Calculations on orthorhombic Ti$_{2}$Ge$_{3}$ in Fmmm with r²SCAN yield a density of 6.36 g/cm³, an energy above competing phases of 138 meV/atom, a cohesive energy of 4.59 eV/atom and a states at Fermi level of 0.29 per eV per atom.

Calculations on tetragonal ordered GaSb$_{0.75}$As$_{0.25}$ in I$\bar{4}$2m with r²SCAN yield a density of 5.49 g/cm³, an energy above competing phases of 15 meV/atom and a cohesive energy of 3.01 eV/atom.

Calculations on orthorhombic BaPtAs$_{2}$ in Cmcm with r²SCAN yield a density of 8.52 g/cm³, an energy above competing phases of 27 meV/atom, a cohesive energy of 4.33 eV/atom and a states at Fermi level of 0.32 per eV per atom.

Calculations on 2H-SnS$_{2}$ with r2SCAN+rVV10 yield a density of 4.39 g/cm³, an energy above competing phases of -86 meV/atom and a cohesive energy of 3.73 eV/atom. In the lab, SnS2 (P-3m1) shows a density of 4.47 g/cm³ and a cohesive energy of 3.49 eV per atom (heats of formation).